Computed values

compound & case & theory & remark & result \\
\hline
clean TiN(100) surface & reaction ZrCp(NMe2)3 → Zr(C5H5)(NMe2)2* + NMe2* (ZrCp(NMe2)3 = (cyclopentadienyl)tris(dimethylamido)zirconium), cell footprint 1.16 nm² & rev-vdW-DF2//r2SCAN+rVV10 & not checked against measurements & ΔE$_{rxn}$ (separated reactants → adsorbed products) -2.38 eV \\
hydroxylated monoclinic ZrO2(-111), with 4.5 bridging OH per nm², carrying the product of O-H* + MoOF4 → O-MoOF3* + HF & reaction MoOF3* + H2 → MoHOF2* + HF, 1.33 nm² cell & optB88-vdW//r2SCAN+rVV10 & not checked against measurements & ΔE$_{rxn}$ (separated reactants → adsorbed products) 1.05 eV; reaction energy to the fully separated products, referenced to the separated reactants 1.48 eV; byproduct desorption energy, E$_{des}$ 0.43 eV \\